Computed values

Q: What does HSE06 give for N on O's site next to interstitial Cu in monoclinic HfO2 [P21/c] (charge +1, spin 1/2, on the O site with 3 Hf at a mean 2.08 Å, about C1 symmetry, nucleus: Hf with 7 O at 2.04 to 2.23 Å and 1 Cu at 2.54 Å, 2.54 Å from the atom with the most spin) (remark: hardly checked against measurements for such a metal; the isotropic part lacks core polarization)?
A: The isotropic hyperfine coupling constant of ¹⁷⁷Hf is -5.25 MHz and the axial part (A∥ − A_iso)/2 of the ¹⁷⁷Hf hyperfine tensor is -0.30 MHz.